Computed values

## Be3HgS4 (space group Cm, no. 8)
SevenNet-0 (machine-learned potential) results
remark: without LO-TO splitting
highest optical phonon frequency at Γ: 534 cm^-1

## Sn3MoS8 (space group R-3m, no. 166), under biaxial strain of -3.6% in the (11-20) plane
RPBE results
remark: doubtful: the run may have ended in a false, metastable or unconverged electronic or spin state
electronic DOS in a window of about ±0.4 eV centered on the Fermi energy: 0.466 states/eV per atom
maximum site-projected spin moment: 0.000 μ_B

## Fe7Cr6Hf13 (space group R-3m, no. 166)
GGA-PBE results
volume per atom: 16.1 Å³/atom

## Cd4KP3 (space group R-3m, no. 166), ε_biax = +3% in the (0001) plane, all other strains zero
PET-OMAD-S (machine-learned potential) results
lowest optical phonon frequency at Γ (imaginary shown as negative): 32.43 cm^-1